crystal  space group  case  functional  remark  result
HgCN2  R-3m  -  HSE06  doubtful  hole effective mass (harmonic mean over directions) 0.651 m_e
Ti2Ni3  Cmcm  -  MACE-MPA-0 (machine-learned potential)  -  Debye temperature from elastic constants 364.2 K
MoWAl10  P312  superlattice with a 1 + 1 repeat  mBEEF  -  heat of formation -0.23 eV/atom
Sr2La2CoRh  Amm2  superlattice with a 1 + 1 repeat  r2SCAN  -  average volume per atom 32.1 Å3/atom
Zr8Cu2AsP  P422  superlattice with a 1 + 1 repeat  MS-B86bl  doubtful: it includes the strain energy of another functional's geometry  heat of formation -0.57 eV/atom
CrSCl  -  ultrathin sheet, parallel bilayer, Cl-on-Cl stacking  HSE06  doubtful  ionisation energy 7.88 eV
GdZr2Pd2  I4/mmm  -  MVS  -  magnetization M 1.54 μ_B/atom
Hf2Sn2S2Se5Te  P3m1  superlattice with a 2 + 2 repeat  rev-vdW-DF2  -  heat of formation -0.84 eV/atom
Fe2Co4ZnSi  P4/mmm  superlattice with a 1 + 1 repeat  r2SCAN  -  incompressibility 211 GPa
ScN  P4_2/mnm  -  r2SCAN  -  electron band mass 0.54 m_e
Re2S2SeTe  P3m1  -  rev-vdW-DF2  -  D(E) averaged from about 0.4 eV below to about 0.4 eV above EF 0.816 states/eV per atom
LaPdGe2Si  I4mm  -  PET-OMat-S (machine-learned potential)  -  heat of formation -0.70 eV/atom